DFT results

[r2SCAN with spin–orbit coupling] double perovskite Ba2HoNbO6, CB electrons: thermopower at 300 K for a doping level of 1e+18 cm⁻³ = -666 μV/K, thermopower at 300 K for a doping level of 1e+19 cm⁻³ = -468 μV/K, thermopower at 300 K for a doping level of 1e+20 cm⁻³ = -273 μV/K, thermopower at 300 K for a doping level of 1e+21 cm⁻³ = -92 μV/K
[r2SCAN with spin–orbit coupling] KTaB2O6 in Pmn21, CB electrons: thermopower at 300 K for a doping level of 1e+18 cm⁻³ = -549 μV/K, thermopower at 300 K for a doping level of 1e+19 cm⁻³ = -352 μV/K, thermopower at 300 K for a doping level of 1e+20 cm⁻³ = -172 μV/K, thermopower at 300 K for a doping level of 1e+21 cm⁻³ = -57 μV/K
[HSE06 with spin–orbit coupling] 6H-Ba3SrTa2O9, CB electrons: thermopower at 300 K for a doping level of 1e+18 cm⁻³ = -520 μV/K, thermopower at 300 K for a doping level of 1e+19 cm⁻³ = -324 μV/K, thermopower at 300 K for a doping level of 1e+20 cm⁻³ = -147 μV/K, thermopower at 300 K for a doping level of 1e+21 cm⁻³ = -89 μV/K
[r2SCAN with spin–orbit coupling] MgSb4Se7 in C2/m, electrons (remark: The undoped crystal's own electrons and holes change the coefficient by 10 μV/K or more up to 10¹⁸ per cm³ at 600 K and up to 10¹⁹ at 900 K, and the second set's often at heavier doping and lower temperature too. Those values hang on the gap, and on giving electrons and holes the same relaxation time. r2SCAN usually makes a gap too narrow. HSE06 gives these bands a gap of 0.58 eV): thermopower at 300 K for a doping level of 1e+18 cm⁻³ = -278 μV/K, thermopower at 300 K for a doping level of 1e+19 cm⁻³ = -126 μV/K, thermopower at 300 K for a doping level of 1e+20 cm⁻³ = -43 μV/K